Calculations on F on O's site in amorphous In-Zn oxide (In:Zn = 1:2) (at an O site originally bonded to Zn at 1.92 Å, Zn at 1.99 Å, Zn at 2.08 Å, In at 2.10 Å) with HSE06 (relaxed in HSE06) (remark: a learned potential made the glass; not checked against measurements; one site in one model; one of its charges may have a lower form) yield a transition level ε(+1/-1) measured down from the CBM of -1.08 eV.

With HSE06 (relaxed in HSE06), we obtain for O vacancy in amorphous In–Ga–Zn–O with a cation ratio In:Ga:Zn of 3:1:1 (site average) (remark: a learned potential made the glass; not checked against measurements; the RPA puts such levels lower in energy; some of its traps are shallow in r2SCAN, and may ionise in a larger cell; leaves out sites that trap nothing; at some sites another trap is over 1 eV lower) an E_CBM − E(+2/0) with both charge states at the same site of -0.17 eV.